[HSE06] polar orthorhombic hafnium oxide (space group #29), Nb-on-Hf substitution (Nb_Hf): Nb–O nearest-neighbour bond length for charge +1 = 1.89 Å, off-centre displacement of the Nb atom at charge +1 = 0.02 Å, Nb–O nearest-neighbour bond length for charge 0 = 2.03 Å, off-centre displacement of the Nb atom at charge 0 = 0.03 Å, Nb–O nearest-neighbour bond length for charge -1 = 2.12 Å, off-centre displacement of the Nb atom at charge -1 = 0.05 Å
[r²SCAN] bixbyite indium oxide, Nb-on-In substitution (Nb_In), substitutional on Wyckoff letter d (multiplicity 24), surrounded by 6 oxygen atoms averaging 2.19 Å away: Nb–O nearest-neighbour bond length for charge +2 = 1.96 Å, off-centre displacement of the Nb atom at charge +2 = 0.02 Å
[DD-RSH-CAM] hexagonal lanthanum oxide, Nb-on-La substitution (Nb_La): Nb–O nearest-neighbour bond length for charge -2 = 1.89 Å, off-centre displacement of the Nb atom at charge -2 = 0.70 Å